DFT results

BaRhO6Cl (space group P312)
functional: MACE-MPA-0 (machine-learned potential)
formation energy: -0.8 eV atom⁻¹

MoRh8 (space group I4/mmm)
functional: GGA-PBEsol
formation energy: -0.1 eV atom⁻¹

Ag$_8$Ge (silver germanide) (space group I4/mmm)
functional: BLYP
remark: doubtful: it includes the strain energy of another functional's geometry
formation energy: 0.1 eV atom⁻¹

SnPo (space group F$\bar{4}$3m)
functional: SCAN+rVV10
formation energy: 0.2 eV atom⁻¹

Sr$_4$In$_2$Ge$_2$BiAs (space group Pm)
functional: WC
remark: doubtful: it includes the strain energy of another functional's geometry
formation energy: -0.7 eV atom⁻¹

C7H4Br2S (space group P21/m)
functional: SevenNet-0+D3(BJ) (machine-learned potential)
remark: doubtful: it relaxed to a cell whose proportions differ from the given one's by over 8%
formation energy: 0.0 eV atom⁻¹

Nb$_2$MoCo intermetallic (space group P4/mmm)
functional: SCAN+rVV10
formation energy: -0.2 eV atom⁻¹

LaCoAl$_6$ intermetallic (space group P4/mmm)
functional: PET-OMat-S (machine-learned potential)
formation energy: -0.4 eV atom⁻¹